Computed values

Q: What does RPBE ΔSCF on r2SCAN+rVV10 geometries give for a P atom (bonded to 3 H, and to Ti of the surface) of intact adsorbed PH3 on bare TiN(100) surface (surface coverage 0.86 nm⁻²) (remark: its lab check passed, but had no case like this)?
A: The P 2p3/2 core-level binding energy (CLBE, Fermi-level reference, aligned to one measured peak) is 131.68 eV.